- InGaZnO4 in the amorphous state, O atom (bonded to 2 In, 1 Ga and 1 Zn; to 1 In, 1 Ga and 2 Zn without the defect; 2.80 Å from the defect) at interstitial H (charge +1; as a hydroxyl; nearest metals Zn at 2.4 Å, Zn at 2.5 Å, Zn at 2.6 Å, In at 2.7 Å and Zn at 2.9 Å): r2SCAN (remark: such values missed their lab check; a learned potential made the glass; includes a lasting rearrangement of the glass) C_Q(¹⁷O) 3.00 MHz, asymmetry parameter η of the electric field gradient tensor 0.45
- amorphous SiO2 with 4.1 OH/nm², band of the bend of CH bonded to two C (the 4th highest in wavenumber of 6 such; 2 modes per cell) at the reacting site after the step O-H* + SiPh(OMe)3 → O-SiPh(OMe)2* + MeOH, computational cell 1.5 nm² in area: rev-vdW-DF2 (remark: not checked against measurements; one small patch, and a learned potential made the glass; the product may have lower forms) IIR per cell (E ⊥ surface) 5.0 km/mol